Computed values

r2SCAN+rVV10 predicts that an Ag2CdSiTe4(001) slab (space group I-42m, #121) (top layer half a layer of Ag, then 2 Te, from the bulk band edges) has a conduction band minimum below the vacuum level of 4.15 eV.
HSE06 gives a BaMg2Sb2(10-11) slab (space group P-3m1, #164) (top layer Mg, then Sb, from the bulk band edges) a conduction band minimum below the vacuum level of 2.58 eV.
r2SCAN+rVV10 gives the (110) surface of AgCuIn2Te2Se2 (space group C2) (ending in Te over In, from the bulk band edges) a conduction band minimum below the vacuum level of 4.84 eV.
r2SCAN gives a BaZn3ScGaO7(10-10) slab (space group P6_3mc, #186) (top layer 2 O, then BaZnScO, from the bulk band edges) a conduction band minimum below the vacuum level of 2.66 eV.
HSE06 predicts that a CsI4(001) slab (space group P2_1/c, #14) (top layer CsI, then I, from the bulk band edges) has a conduction band minimum below the vacuum level of 3.37 eV.
r2SCAN predicts that a LiBrO4·H2O(101) slab (space group C2/c, #15) (top layer half a layer of O, then half a layer of O and H, from the bulk band edges) has a conduction band minimum below the vacuum level of 4.37 eV.
r2SCAN+rVV10 predicts that a KAlTe2(100) slab (space group I4/mcm, #140) (top layer Te, then KAl, from the bulk band edges) has a conduction band minimum below the vacuum level of 3.55 eV.
HSE06 gives a Zn2V2O7(001) slab (space group P-1, #2) (top layer 2 O, then Zn, from the bulk band edges) a conduction band minimum below the vacuum level of 4.59 eV.
r2SCAN+rVV10 gives a SrZrSe3(001) slab (space group Pnma, #62) (top layer Se, then Sr, from the bulk band edges) a conduction band minimum below the vacuum level of 4.43 eV.
HSE06 gives a K6Co2O7(001) slab (space group P2_1/c, #14) (top layer O, then K and CoO, from the bulk band edges) a conduction band minimum below the vacuum level of 1.84 eV.
r2SCAN+rVV10 predicts that the (10-1) surface of Na3HoCl6 (space group P21/c) (ending in Cl over Cl and Cl, from the bulk band edges) (remark: 4f levels left out) has a conduction band minimum below the vacuum level of 2.28 eV.
HSE06 predicts that an As2SeS2(101) slab (space group P2_1/c, #14) (top layer half a layer of As2S2, then AsSeS, from the bulk band edges) has a conduction band minimum below the vacuum level of 4.10 eV.